compound; space group; system; method; mean width of the phonons, as a share of their frequency, at 300 K by the Boltzmann equation in r2SCAN+U [%]; share of the lattice thermal conductivity that is tunnelling between modes at 300 K by the Boltzmann equation in r2SCAN+U [%]
cesium nickel oxide (Cs₃NiO₃); P1̄; temperature: 300; Boltzmann equation in r²SCAN+U; 7.61; 37.18